According to GGA-PBEsol, gold iridium sulfide (AuIrS2) (R-3m) (-1% uniaxial deformation along [0001]) has an energy relative to the unstrained cell of 1.499 meV/atom and a uniaxial stress, positive in tension of -2.526 GPa. At the r²SCAN level, SrHOI (P63mc) (-2% biaxial strain in the (0001) plane) shows an energy relative to the unstrained cell of 4.751 meV/atom and a mean in-plane stress, positive in tension of -1.723 GPa. According to MACE-MPA-0 (machine-learned potential), Nb5Ni intermetallic (Cmmm) (-1% biaxial strain parallel to (001)) has an energy relative to the unstrained cell of 2.411 meV/atom and a mean in-plane stress, positive in tension of -2.276 GPa. According to PET-MAD-S 1.6 (machine-learned potential), gallium aluminum arsenide (GaAl2As3) (I-4m2) (-2% uniaxial deformation along [001]) has an energy relative to the unstrained cell of 1.990 meV/atom and a uniaxial stress, positive in tension of -1.370 GPa. According to PET-OMat-S+D3(BJ) (machine-learned potential), lithium tantalum oxide (Li7TaO6) (R3) (-1.2% biaxial strain parallel to (0001)) has an energy relative to the unstrained cell of 1.622 meV/atom and a mean in-plane stress, positive in tension of -2.417 GPa. According to rVV10, Sc3AsS2Se4 (Cm) (+0.75% uniaxial deformation along [010]) has an energy relative to the unstrained cell of 0.384 meV/atom and a uniaxial stress, positive in tension of 0.699 GPa. At the r²SCAN level, CaMg2Bi2 intermetallic (P-3m1) (-1.5% biaxial strain parallel to (0001)) shows an energy relative to the unstrained cell of 4.043 meV/atom and a mean in-plane stress, positive in tension of -1.461 GPa. At the BLYP level, cadmium mercury selenide (Cd3Hg2Se5) (I-4m2) (+2% uniaxial deformation along [100]) shows an energy relative to the unstrained cell of 1.497 meV/atom and a uniaxial stress, positive in tension of 0.758 GPa.